DFT results

crystal, space group, functional, remark, mixing energy relative to CuGePS and AgGePS in the R3m structure [meV atom⁻¹]
Cu3AgGe4P4S4, R3m, DFT (r2SCAN), -, 14.46
CuAgGe2P2S2, Pm, DFT (LDA), doubtful: it includes the strain energy of another functional's geometry, 13.33